Crystal & Space group & Case & Functional & Remark & Formation enthalpy [eV] \\
\hline
tetragonal YMn2Al2C & P4/mmm & neutral Mn on the Al site, 24-atom cell, from the pure elements & hybrid DFT (HSE06) & doubtful: it includes the strain energy of another functional's geometry & 1.25 \\
Y5Bi4S & I4/m & neutral Bi vacancy, 30-atom cell, from the pure elements & DFT (PBEsol) & - & 2.83 \\
Pb$_4$AsI$_5$ & P$\bar{1}$, triclinic & neutral As interstitial (As$_\text{i}$), 30-atom host supercell, chemical potentials taken from the elemental phases & DFT (PBEsol) & doubtful & 1.33 \\
Ca$_4$Ir intermetallic & Pm$\bar{3}$m, cubic & neutral vacant Ca site (Va$_\text{Ca}$) (12-fold site), 40-atom supercell, Ca-rich conditions & PET-OMAD-S (machine-learned potential) & - & 0.54 \\
Na$_2$AgAsS$_4$ & I$\bar{4}$, tetragonal & neutral Na-on-Ag antisite defect (Na$_\text{Ag}$), 32-atom host supercell, chemical potentials taken from the elemental phases & hybrid DFT (HSE06) & doubtful: it includes the strain energy of another functional's geometry & -1.81 \\
ordered Ta$_{0.5}$Nb$_{0.5}$As$_{0.5}$P$_{0.5}$ & P1, triclinic & neutral As-on-P antisite defect (As$_\text{P}$) (site 1 of 2), 24-atom host supercell, chemical potentials taken from the elemental phases & PET-OMat-S (machine-learned potential) & - & 0.77 \\
RbGeO$_6$I & P312, trigonal & neutral Rb interstitial (Rb$_\text{i}$), 27-atom host supercell, chemical potentials taken from the elemental phases & DFT (LDA) & doubtful: it includes the strain energy of another functional's geometry & -2.31 \\
Na2SnBr4 & Cmmm & neutral Sn interstitial, 28-atom cell, from the pure elements & optB86b-vdW & doubtful: it includes the strain energy of another functional's geometry & 1.90 \\
ordered Sn$_{0.125}$Ge$_{0.75}$Si$_{0.125}$ & Amm2, orthorhombic & neutral Ge-on-Si antisite defect (Ge$_\text{Si}$), 32-atom host supercell, chemical potentials taken from the elemental phases & hybrid DFT (HSE06) & doubtful: it includes the strain energy of another functional's geometry & -0.06 \\
yttrium zinc selenide (Y$_6$ZnSe$_5$) & C2/m, monoclinic & neutral vacant Se site (Va$_\text{Se}$) (site 2 of 3), 36-atom host supercell, chemical potentials taken from the elemental phases & hybrid DFT (HSE06) & doubtful: it includes the strain energy of another functional's geometry & 4.48 \\
copper gallium aluminum oxide (CuGa$_4$AlO$_8$) & F$\bar{4}$3m, cubic & neutral Al-on-Ga antisite defect (Al$_\text{Ga}$), 28-atom host supercell, chemical potentials taken from the elemental phases & DFT (r2SCAN) & - & -2.99 \\
MgNi & P63/mmc & neutral Ni vacancy, 36-atom cell, Ni-rich & DFT (r2SCAN) & - & 1.11 \\
Mg$_3$Ni$_8$Sn intermetallic & Cm, monoclinic & neutral vacant Mg site (Va$_\text{Mg}$) (next to 4 Mg and 12 Ni), 36-atom host supercell, chemical potentials taken from the elemental phases & DFT (r2SCAN) & - & 2.20 \\
lanthanum palladium copper germanide (La$_2$PdCu$_3$Ge$_4$) & P$\bar{4}$m2, tetragonal & neutral Ge-on-Cu antisite defect (Ge$_\text{Cu}$) (5-fold site), 30-atom host supercell, chemical potentials taken from the elemental phases & BEEF-vdW & doubtful: it includes the strain energy of another functional's geometry & 0.66 \\
SrCu$_2$GeS$_4$ & P3$_2$21, trigonal & neutral S-on-Cu antisite defect (S$_\text{Cu}$), 24-atom host supercell, chemical potentials taken from the elemental phases & DFT (PBEsol) & - & 1.58 \\
YCu$_3$Al$_2$ intermetallic & P6/mmm, hexagonal & neutral N interstitial defect (N$_\text{i}$), 36-atom host supercell, chemical potentials taken from the elemental phases & hybrid DFT (HSE06) & doubtful: it includes the strain energy of another functional's geometry & -0.62 \\
palladium zinc selenide (Pd$_8$Zn$_2$Se) & P4/mmm, tetragonal & neutral Pd-on-Se antisite defect (Pd$_\text{Se}$), 44-atom host supercell, chemical potentials taken from the elemental phases & BEEF-vdW & doubtful: it includes the strain energy of another functional's geometry & 2.31 \\
zirconium titanium carbide (Zr$_2$TiC$_3$) & I4/mmm, tetragonal & neutral vacant Zr site (Va$_\text{Zr}$), 30-atom host supercell, chemical potentials taken from the elemental phases & MACE-MPA-0 (machine-learned potential) & - & 8.02 \\
lithium tin bismuth selenide (LiSn$_2$BiSe$_4$) & P2/m, monoclinic & neutral Bi-on-Li antisite defect (Bi$_\text{Li}$), 32-atom host supercell, chemical potentials taken from the elemental phases & hybrid DFT (HSE06) & doubtful: it includes the strain energy of another functional's geometry & 2.42 \\
MnCu$_4$In intermetallic & P6$_3$mc, hexagonal & neutral In-on-Cu antisite defect (In$_\text{Cu}$) (site 2 of 2), 36-atom host supercell, chemical potentials taken from the elemental phases & DFT (PBEsol) & doubtful & 0.86 \\
Au$_4$AgZn$_2$Al intermetallic & R$\bar{3}$m, rhombohedral & neutral Zn-on-Ag antisite defect (Zn$_\text{Ag}$), 32-atom host supercell, chemical potentials taken from the elemental phases & DFT (PBEsol) & - & -0.26 \\
ordered Cd$_{0.5}$Hg$_{0.5}$Te & P3$_1$21, trigonal & neutral vacant Te site (Va$_\text{Te}$), 36-atom host supercell, chemical potentials taken from the elemental phases & mBEEF & doubtful: it includes the strain energy of another functional's geometry & 0.98 \\
gold tin antimonide (AuSnSb) & P3m1, trigonal & neutral Sb interstitial (Sb$_\text{i}$), 27-atom host supercell, chemical potentials taken from the elemental phases & PET-MAD-S 1.6 (machine-learned potential) & - & 0.31 \\
FeIrGa intermetallic & P$\bar{6}$2m, hexagonal & neutral vacant Fe site (Va$_\text{Fe}$), 27-atom host supercell, chemical potentials taken from the elemental phases & DFT (PBEsol) & - & 1.32 \\
yttrium hafnium nitride (Y$_2$HfN$_3$) & I4/mmm, tetragonal & neutral vacant N site (Va$_\text{N}$) (next to 4 Hf and 2 Y), 30-atom host supercell, chemical potentials taken from the elemental phases & DFT (PBEsol) & - & 3.63 \\
ZrIn$_2$Al intermetallic & I4/mmm, tetragonal & neutral Zr-on-In antisite defect (Zr$_\text{In}$), 36-atom host supercell, chemical potentials taken from the elemental phases & PET-MAD-S 1.6 (machine-learned potential) & - & 0.79 \\
Li2InAlSe4 & I-42m & neutral Al-on-Li antisite, 40-atom cell, from the pure elements & PBEsol+D3 & doubtful: it includes the strain energy of another functional's geometry & 2.66 \\
barium thiosilicate (Ba$_2$SiS$_4$) & Ama2, orthorhombic & neutral vacant Ba site (Va$_\text{Ba}$) (6-fold site), 28-atom host supercell, chemical potentials taken from the elemental phases & MACE-MPA-0 (machine-learned potential) & - & 4.67 \\
Si5Ge3Sn2 & Imm2 & neutral Li interstitial, 30-atom cell, from the pure elements & DFT (PBEsol) & doubtful & -0.07 \\
CBiO$_3$ & - & neutral vacant C site (Va$_\text{C}$) in a sheet, 40-atom host supercell, chemical potentials taken from the elemental phases & DFT (LDA) & - & 8.72 \\
In$_3$Ga$_4$AsSb$_6$ & Cm, monoclinic & neutral In-on-Sb antisite defect (In$_\text{Sb}$) (site 3 of 6), 42-atom host supercell, chemical potentials taken from the elemental phases & AM05 & doubtful: it includes the strain energy of another functional's geometry & 1.26 \\
platinum palladium arsenide (PtPd$_8$As$_2$) & P$\bar{1}$, triclinic & neutral As-on-Pd antisite defect (As$_\text{Pd}$) (next to 3 As, 8 Pd and 1 Pt), 33-atom host supercell, chemical potentials taken from the elemental phases & hybrid DFT (HSE06) & doubtful: it includes the strain energy of another functional's geometry & 0.05 \\